Calculated properties

GaAs (gallium arsenide), Ga antisite on the As site, charge +1, spin 3/2, about Td symmetry, nucleus: As with 4 Ga at 2.44 to 2.47 Å, 4.03 Å from the atom with the most spin, mean of 12 alike
functional: DD-PBE0 on HSE06 geometries
remark: the ground state is unsure
quadrupole coupling constant e²qQ/h of ⁷⁵As: 17.2 MHz
spin-up minus spin-down electron count in the atom's Voronoi cell: 0.058 electrons